Simulation summary

amorphous Si44O66 (SiOₓ, x = 1.5), reaction Si-O + HF → Si-F + H-O of one molecule with one Si-O bond, at one 1.63 Å bond picked as typical, with the attacked Si bonded to 3 O and 1 Si, and the leaving O to 2 Si at an angle of 146° to the bond, in the product by r²SCAN+rVV10 (remark: the glass is a bond-switching model) → distance of the departing oxygen atom from the attacked silicon atom 2.71 Å, d(Si–F) between the attacked atom and the F from the molecule 1.62 Å, separation between the incoming molecule's F and the transferred H 3.35 Å, O···H distance (leaving atom to transferred atom) 0.97 Å
porous OSG (SiCOH) with CH3/Si = 2/3 (Si27C18O45H54 cell), reaction Si-O + HCl → Si-Cl + H-O of one molecule with one Si-O bond, at one 1.63 Å bond picked for a low product, with the attacked Si bonded to 3 O and 1 C, and the leaving O to 2 Si at an angle of 151° to the bond, at the transition state by r²SCAN+rVV10 (remark: the glass is a bond-switching model) → distance of the departing oxygen atom from the attacked silicon atom 1.89 Å, d(Si–Cl) between the attacked atom and the Cl from the molecule 2.38 Å, separation between the incoming molecule's Cl and the transferred H 2.05 Å, O···H distance (leaving atom to transferred atom) 0.99 Å
non-crystalline SiO2, reaction Si-O + HF → Si-F + H-O of one molecule with one Si-O bond, at one 1.63 Å bond picked as typical, with the attacked Si bonded to 4 O, and the leaving O to 2 Si at an angle of 128° to the bond, in the product by r²SCAN+rVV10 (remark: a learned potential made the glass) → distance of the departing oxygen atom from the attacked silicon atom 2.47 Å, d(Si–F) between the attacked atom and the F from the molecule 1.61 Å, separation between the incoming molecule's F and the transferred H 2.45 Å, O···H distance (leaving atom to transferred atom) 0.97 Å
Si36O75H6 model of amorphous SiO2 with a 1:6 OH-to-Si ratio, reaction Si-O + HCl → Si-Cl + H-O of one molecule with one Si-O bond, at one 1.6 Å bond picked as typical, with the attacked Si bonded to 4 O, and the leaving O to 2 Si at an angle of 150° to the bond, with the molecule beside it, before it reacts by r²SCAN+rVV10 (remark: the glass is a bond-switching model) → distance of the departing oxygen atom from the attacked silicon atom 1.60 Å, d(Si–Cl) between the attacked atom and the Cl from the molecule 5.35 Å, separation between the incoming molecule's Cl and the transferred H 1.30 Å, O···H distance (leaving atom to transferred atom) 5.31 Å